Calculated properties

N1 Ta2 in No. 162, diffusion of interstitial Mg by r2SCAN meta-GGA -> net atomic charge of Mg from Bader analysis, lowest-energy state 1.37 e, μ(Mg) in the lowest-energy state 0 μ_B, relaxation volume in the lowest-energy state 16.2 Å3, minimum Mg-N distance in the ground state 2.22 angstrom, minimum Mg-Ta distance in the ground state 2.38 angstrom
Al2O3/4H-SiC(0001) interface, O atom (bonded to 2 Al at 1.74 to 1.79 Å with an angle of 116°; 3.2 Å from the defect's centre; 3.1 Å into the amorphous Al2O3 from the interface at the Si face (0001) of 4H-SiC) at an O vacancy (charge 0; 2.9 Å into the amorphous Al2O3 from the interface at the Si face (0001) of 4H-SiC) in a stack by PBEsol ΔSCF on HSE06 geometries (remark: atoms' shifts narrowly missed their lab check; one small model of the interface) -> ΔBE(O 1s) vs. the interior mean of defect-free amorphous Al2O3 -1.37 eV, initial-state contribution to the O 1s core-level shift relative to the mean line position inside defect-free amorphous Al2O3 -0.80 eV, O 1s CLS, screening part (ref. mean line inside defect-free a-Al2O3) -0.57 eV
a free-standing (-111) film of 6 cation layers cut from monoclinic (P21/c) Hf0.5Zr0.5O2, Hf and Zr in alternate planes, bare, doped with 1 Ce for Hf per 44 Å² cell, dopants in the outermost cation layer by one-shot HSE06 on r2SCAN+rVV10 orbitals and geometries (remark: not checked against measurements; the k-mesh can miss a band edge) -> ionisation energy I for the face near the dopant sites 7.15 eV, ionization energy I of the face farther from the dopants 7.59 eV, electron affinity χ on the dopant side 2.30 eV, EEA at the face opposite the dopant side 2.74 eV, calculated energy band gap (counting any surface states) 4.8 eV
rutile SnO2, Al–Nb complex (Al_{Sn}–Nb_{Sn}), charge +1, spin 1/2, about Cs symmetry, nucleus: Al with 6 O at 1.90 to 2.17 Å, part of the defect, 2.03 Å from the atom with the most spin by HSE06 hybrid DFT -> ²⁷Al quadrupolar coupling constant 5.72 MHz, asymmetry of the EFG tensor 0.60, spin density integrated over the atom's Voronoi cell -0.009 electrons, s contribution to the site's PAW-sphere spin magnetisation -0.002 electrons, site-projected net spin of p character (PAW sphere) -0.004 electrons, Nd↑ − Nd↓ in the atom's PAW sphere -0.002 electrons
amorphous HfO2 film on amorphous In2O3, In atom (bonded to 5 O at 2.17 to 2.27 Å and 1 N at 2.20 Å; bonded to the added N; 2.1 Å into the amorphous In2O3 from the interface) at an O vacancy with added N (charge -1; at the interface) in a stack by PBEsol ΔSCF on HSE06 geometries (remark: atoms' shifts narrowly missed their lab check; one small model of the interface) -> In 3d chemical shift relative to the same atom in the absence of the defect -0.40 eV, In 3d ΔBE, initial-state part (with defect minus without, same atom) -0.31 eV, In 3d ΔBE, final-state part (with defect minus without, same atom) -0.09 eV
amorphous gallium zinc oxide with an atomic Ga:Zn ratio of 5:1, O atom (bonded to 2 Ga and 1 Zn at 1.84 to 1.97 Å), quenched structure 4, no defects by LAK on r2SCAN geometries (remark: such values missed their lab check; a learned potential made the glass) -> nuclear quadrupole coupling constant C_Q of ¹⁷O 5.24 MHz
MgO in Fm-3m, Pt on Mg's site, net spin 2 μB at charge 0 and 1 μB at charge -1 by r2SCAN + one-dimensional multiphonon theory with HSE06 coupling (remark: from an extrapolated curve; such values missed their lab check badly, and real capture can be far faster) -> direct multiphonon electron capture cross-section at 300 K, charge state 0 2e-14 cm²
P21/c ZrO2 with 6.25% of the cations replaced by Eu, charge-balanced by O vacancies at 1.56% site concentration, fully relaxed Zr30Eu2O63 supercell, one special quasi-random structure by HSE06 on r2SCAN+rVV10 geometries (remark: not checked against measurements; 4f levels left out) -> calculated energy band gap (counting any defect levels) 5.2 eV
antipolar orthorhombic Pbca Hf0.5Zr0.5O2 with cation fractions of 6.25% aluminum and 6.25% tantalum, coherent with the (001) plane of the polar phase at 0% biaxial strain, in its own most stable orientation, one SQS supercell (Hf14Zr14Al2Ta2O64) by DFT-LDA (remark: not checked against measurements) -> smallest pseudocubic lattice constant 4.932 angstrom, bpc (apc ≤ bpc ≤ cpc) 4.958 angstrom, largest of the three pseudocubic cell lengths 5.193 angstrom
one K atom on free-standing monolayer 1H-MoTe2 with one Mo vacancy by RPBE on r2SCAN+rVV10 geometries (remark: not checked against measurements; assumes that the spin changes freely) -> energy barrier for passing through the monolayer from the landing site 2.82 eV
reaction HfCp2* → Hf(cyclo[CCHCHCHCH])(Cp)* + H* on Hf/N-terminated HfN(100) by RPBE//rev-vdW-DF2 (remark: this method puts whole depositions too far uphill) -> reaction energy with each species adsorbed separately -0.68 eV
amorphous Ni55W45 with one W atom replaced by Sn, site-averaged by RPBE on r2SCAN geometries (remark: not checked against measurements; a learned potential made the glass; only 1 site gave a value; sites were chosen for an easy hop of the host's atom) -> binding energy to a neighboring W vacancy (positive = attractive) 0.62 eV, jump barrier into an adjacent tungsten vacancy 0.16 eV